Task: estimate the DFT-HSE06 result for Y2Al [Pnma] (r2SCAN structure, axes b < a < c).
Answer: average Fermi velocity 3.34 ×10⁵ m/s

Q: What does rev-vdW-DF2//r2SCAN+rVV10 give for the reaction MoO2(acac)2 → MoO2(acac)* + acac* (MoO2(acac)2 = bis(acetylacetonato)dioxomolybdenum) on amorphous TiO2 with 4.1×10¹⁴ OH/cm² (1.46 nm² periodic slab model) (remark: r2SCAN+rVV10 missed its lab check on barriers; a higher saddle may lie on the way; an unconfirmed saddle; one patch of a glass that a learned potential made)?
A: The apparent barrier (transition state vs. separated reactants) is -0.74 eV.